Calculated properties

At the PBEsol level, the band of the O-H stretch of weakly hydrogen-bonded OH bonded to Si (the 2nd highest in wavenumber of 3 such; 2 modes per cell) at the reacting site after the step O-H* + HfCp2Cl2 → O-Hf(C5H5)2Cl* + HCl on low-cristobalite SiO₂(101) (single-silanol coverage: 4.9 nm⁻²) (1.6 nm² per periodic cell) (remark: not checked against measurements; the product may have lower forms) shows an IR intensity per cell with the field normal to the surface of 16 km/mol.